[r2SCAN+SOC] monoclinic Sm4N2S3 (C2/m), hole transport: S (600 K, doping 1e+18 cm⁻³) = 615 uV/K, S (600 K, doping 1e+19 cm⁻³) = 418 uV/K, S (600 K, doping 1e+20 cm⁻³) = 227 uV/K, S (600 K, doping 1e+21 cm⁻³) = 74 uV/K
[r2SCAN meta-GGA] monoclinic AgCdGaTe3 (Cm): hole effective mass in the Fröhlich model = 0.34 m_0, electron Fröhlich mass = 0.072 m_0
[r2SCAN meta-GGA] triclinic Sr2WN3 (P-1): effective longitudinal optical phonon frequency = 37 meV
[r2SCAN+SOC] orthorhombic Li2BaSi (Pmmn) (remark: The undoped crystal's own electrons and holes change the coefficient by 10 μV/K or more up to 10²⁰ per cm³ at 300 K, up to 10²⁰ at 600 K and up to 10²⁰ at 900 K, and the second set's often at heavier doping and lower temperature too. Those values hang on the overlap, and on giving electrons and holes the same relaxation time. r2SCAN can close a real gap. HSE06 gives these bands no gap): thermopower S (undoped, T = 300 K) = 13 uV/K, thermopower S (undoped, T = 600 K) = 13 uV/K, thermopower S (undoped, T = 900 K) = 9 uV/K
[r2SCAN+rVV10] 4H-SnSe2, at 600 K: ω at 50% κph accumulation = 49 cm-1, ω at 90% κph accumulation = 111 cm-1
[r2SCAN meta-GGA] MgZnSi2P4 (I-4): r.m.s. amplitude of thermal vibration of P along the c-axis at T = 298 K = 0.085 Å, 298 K rms displacement ⟨u_⊥c²⟩^(1/2) of phosphorus atoms = 0.082 Å
[r2SCAN meta-GGA] CsBiNb2O7 (Pmc21): theoretical Eg of the non-polar reference phase = 2.51 eV
[HSE06 hybrid DFT] monoclinic Cu2Ga2TeS3 (C2): ε∞ = 7.29, refraction index = 2.70, birefringence δ = 0.019, sub-bandgap reflectance = 0.211, clamped-ion polarisability = 26.6 Å³ per formula unit